Computed values

a learned potential, on a structure that the potential relaxed and DFT didn't run on Mg2Cd2TlBiAs4 [P2/m, monoclinic] finished: volume by a learned potential, on a structure that it relaxed and DFT didn't = 24.48 Å³ per atom, formation energy by a learned potential, on a structure that it relaxed and DFT didn't = -0.228 eV per atom, energy above rivals by a learned potential, on a structure that it relaxed and DFT didn't = 93 meV per atom
a learned potential, on a structure that the potential relaxed and DFT didn't run on MgPd5P4 [P-3m1, trigonal] finished: volume by a learned potential, on a structure that it relaxed and DFT didn't = 15.83 Å³ per atom, formation energy by a learned potential, on a structure that it relaxed and DFT didn't = -0.346 eV per atom, energy above rivals by a learned potential, on a structure that it relaxed and DFT didn't = 240 meV per atom
a learned potential, on a structure that the potential relaxed and DFT didn't run on AuSbO3 [C2/m, monoclinic] finished: volume by a learned potential, on a structure that it relaxed and DFT didn't = 15.03 Å³ per atom, formation energy by a learned potential, on a structure that it relaxed and DFT didn't = -0.995 eV per atom, energy above rivals by a learned potential, on a structure that it relaxed and DFT didn't = 75 meV per atom
a learned potential, on a structure that the potential relaxed and DFT didn't run on MgBe8C3N2 [P-3m1, trigonal] finished: volume by a learned potential, on a structure that it relaxed and DFT didn't = 7.00 Å³ per atom, formation energy by a learned potential, on a structure that it relaxed and DFT didn't = -0.648 eV per atom, energy above rivals by a learned potential, on a structure that it relaxed and DFT didn't = 12 meV per atom